Compound, Space group, Case, Theory, Work function [eV]
Mn2Fe5Al, R-3m, (01-18) surface, r2SCAN, 4.45
Sc6ReO12, R-3, (0001) surface, r2SCAN, 4.26
(111) Nd2Co2In surface, Cmmm, -, r2SCAN, 3.56
(11-20) HfZr2 surface, P6/mmm, -, r2SCAN, 4.24
(100) Mn13Fe2 surface, P-1, -, r2SCAN, 3.91
(11-20) B8 AlP surface, -, -, r2SCAN, 5.75
Rh2Pt5, C2/m, (112) surface, r2SCAN, 5.50
(2-1-12) β-Nb2C surface, P-31m, -, r2SCAN, 2.98